| Crystal | Symmetry | Theory | Remark | Total magnetic moment per atom [μB per atom] |
|---|---|---|---|---|
| thallium indium sulfide-II | - | r²SCANh | - | 0.0 |
| Y4SbO4Br | Cmmm | r²SCAN+rVV10 | - | 0.0 |
| CdFeF$_4$ | I4/mcm, #140 | r²SCAN+U | - | 0.0 |
| Cu4PtO5 | P2/m | r2SCAN | - | 0.0 |
| Tl$_3$PS$_4$ (thallium tetrathiophosphate) | P6$_3$, #173 | r2SCAN | - | 0.0 |
| CuCo3PtCrS8 | Cm | r2SCAN | - | 0.0 |
| Tl2PtS2 | Pbam | r²SCANh | - | 0.0 |
| TbTm$_2$NbO$_7$ | Cm, #8 | PBE | 4f moments left out | 0.0 |